When P on Si's site in HfSiO4 (space group I41/amd) (charge 0, spin 1/2, about C2 symmetry, nucleus: Si with 4 O at 1.62 to 1.63 Å, 5.5 Å from the atom with the most spin, mean of 2 alike) is calculated with r²SCAN on HSE06 geometries (remark: this charge is never the stable one), the Voronoi atomic spin population ρ is 0.001 electrons.
When an O atom (bonded to 3 In and 1 Zn; 2.72 Å from the defect) at an O vacancy holding two H (charge +2; as one H on metal and a hydroxyl; the missing O was bonded to 3 In and 1 Zn; nearest metals In at 2.0 Å, In at 2.3 Å, In at 2.4 Å, Zn at 2.4 Å and Zn at 3.0 Å) in amorphous InGaZnO₄ is calculated with r2SCAN (remark: such values missed their lab check; a learned potential made the glass), the ¹⁷O NMR quadrupolar coupling parameter C_Q is 1.47 MHz and the quadrupolar asymmetry parameter ηQ is 0.68.
We ran ωB97M-V//ωB97X-D3(BJ) on the gas-phase dissociation SnMeBr3⁺ → SnBr3⁺ + CH3 (remark: not checked against measurements) and found that its dissociation energy D_0 is 1.21 eV.
We ran HSE06 on a Sn dopant on an Al site in rhombohedral perovskite lanthanum aluminum oxide (remark: a further charge may be stable; this method missed its lab check) and found that its most positive stable charge is 1 e and its lower limit of the stable charge states is 0.00 e.
We ran r²SCAN+rVV10 on a surface Ti atom (bonded to 5 N, and to C of the adsorbate; 0.1 Å below the adsorbate-free surface's top heavy atom) beside intact adsorbed (benzene)(1,3-cyclohexadiene)ruthenium on clean TiN(100) (coverage 0.86 per nm²) (remark: partly dissociated, with a bond stretched by over 18%) and found that its distance from Ti to its nearest bonded N neighbour is 2.05 Å, its longest Ti–N bond length is 2.14 Å and its bond length between surface Ti and adsorbate C is 2.56 Å.
We ran r2SCAN on a Zn atom (bonded to 5 O; 3.78 Å from the defect) at interstitial H (charge -1; as H on metal; nearest metals Zn at 1.7 Å, Zn at 1.8 Å, Zn at 2.2 Å, Zn at 2.7 Å and Zn at 2.9 Å) in non-crystalline In–Ga–Zn oxide with [In]:[Ga]:[Zn] = 1:1:4 (remark: not checked against measurements; a learned potential made the glass; usually not the lowest form at this charge; without the cell's charged background, about 0.2 eV higher per unit of positive charge; with the core hole its sign may differ) and found that its initial-state contribution to the Zn 1s binding energy shift from the average over Zn atoms in the defect-free film is 0.29 eV and its initial-state Zn 1s core-level shift (CLS) from the same atom's binding energy in the pristine structure is -0.01 eV.
When gaseous W(C2H4)(CO)5 (name: pentacarbonyl(ethylene)tungsten) is calculated with B2GP-PLYP-D3(BJ)//ωB97X-D3(BJ) (remark: not checked against measurements; the ion is at best metastable), the adiabatic electron affinity EA_ad is 0.26 eV and the vertical electron detachment energy of the anion is 0.83 eV.
When the gas-phase dissociative ionization e⁻ + GeF(NH2)2 → Ge(NH2)2⁺ + F + 2 e⁻ is calculated with CCSD(T)//ωB97X-D3(BJ) (remark: not checked against measurements), the 0 K thermochemical limit for the reaction is 12.00 eV.
We ran r²SCAN+rVV10 on the etch step (*Si)2(*SiH)Si(OH) + HF(g) + HF(g) → (*Si)(*SiH)SiF(OH) + *SiH + HF(g) (HF breaking the Si-Si back bond, with a second HF as the proton's relay) on Si(100) 2×1 with each dimer OH-capped on one atom and H-capped on the other, the OH-capped atoms all on the same side of the row (1.18 nm² cell) (remark: not checked against measurements) and found that its E_ads of both molecules together before reaction (negative if bound) is -1.49 eV, its net reaction energy including product desorption, relative to the separated reactants is -0.99 eV, its energy change from the separated reactants to the products as adsorbed, desorption not included is -1.29 eV and its energy to desorb the gaseous product is 0.30 eV.
We ran one-shot HSE06 on r²SCAN+rVV10 orbitals and geometries on a vacuum-separated HfO₂ (111) slab containing 5 cation planes and constructed from the cubic structure (space group Fm-3m) (bare, held to its symmetry) (remark: this method missed its lab check; keeps its phase only while its symmetry is held; the k-mesh can miss a band edge) and found that its ionization energy from the bulk VBM averaged over both surfaces is 7.90 eV.
When the CsCl-type NiAl(110) / Al-terminated θ-CuAl2(110) junction (listed from the bottom up, matched at 7:4 surface cells, strained by up to 2.6%, close-packed rows parallel) is calculated with PBEsol (remark: the same calculation in r2SCAN missed its lab check; an idealized interface; a lower structure may exist), the work of adhesion per unit area for CuAl₂ atop NiAl is 2.51 J/m^2.
We ran HSE06 on r²SCAN+rVV10 geometries on 4L MoSe₂ in the AbA/CaC/AcA/CbC configuration (sites lettered from the bottom, anions in capitals) (remark: not checked against measurements) and found that its ΔV (electrostatic potential averaged over atomic sites, layer 2 − layer 1, counted from the bottom) is 53.3 mV, its ΔV (electrostatic potential averaged over atomic sites, layer 3 − layer 2, counted from the bottom) is 0.0 mV and its ΔV (electrostatic potential averaged over atomic sites, layer 4 − layer 3, counted from the bottom) is -53.4 mV.
When the band of the antisymmetric Si-O stretch of O bonded to Hf and two Si (the lower in wavenumber of 2 such; one mode per cell) at the reacting site after the step HfCl4 → HfCl3* + Cl* on bare α-quartz SiO2(0001), closed by siloxane bridges (1.4 nm² cell) is calculated with PBEsol (remark: not checked against measurements; the product may have lower forms), the integrated IR absorption intensity per cell, polarised along the surface normal is 9.5 km/mol.
When electron-impact cracking of ReO₂Br gas to ReOBr⁺ + O + 2e⁻ is calculated with PBE0-D3(BJ)//ωB97X-D3(BJ) (remark: not checked against measurements), the 0 K thermochemical limit for the reaction is 15.35 eV.
We ran transition-state theory on r²SCAN+rVV10 on the reaction Mo(NMe2)4 → C8H23MoN4* + H* (by C-H scission; Mo(NMe2)4 = tetrakis(dimethylamido)molybdenum) at a full inhibitor layer of aniline (bound by aniline → C6H6N* + ½ H2; 2.0 per nm²) on W(110) (clean surface) (1.48 nm² cell, gas at 10 Pa) (remark: not checked against measurements; an unconfirmed saddle; with estimated vibrations) and found that its Arrhenius activation energy referenced to the adsorbed state at 250 °C is 0.46 eV, its log₁₀ of the Arrhenius prefactor for the surface reaction starting from the adsorbed state, in s⁻¹, at 250 °C is 8.6, its log10(k/s⁻¹) from the adsorbed state at 250 °C is 4.2, its log10 kr (reverse reaction, kr in s⁻¹) at 250 °C is 3.2 and its log10 of the fraction of impinging molecules that react at 250 °C is -6.4.
We ran HSE06-D3(BJ)//r²SCAN+rVV10 on the reaction Ca(CH3COO)* + F* → Ca vacancy + CaF(CH3COO)(g) at a top Ca atom (originally bonded to 7 F) on CaF₂(111) (1.52 nm² cell) (remark: not checked against measurements) and found that its etch product desorption energy is 5.97 eV.